DFT results

We ran DFT (PBEsol) on Na2NiCl4 (I41/amd) (antiferromagnetic order between adjacent (001) planes) (remark: doubtful) and found that its N(E) within ~0.4 eV of E_F is 0.537 states/eV per atom.